Q: What does DFT-r2SCAN give for PbMgZnSe3 (P3m1)?
A: The volume is 29 Å³/atom.

Task: estimate the DFT-HSE06 result for the rubidium lead chloride RbPbCl<sub>3</sub> (#148).
Answer: volume 37 Å³/atom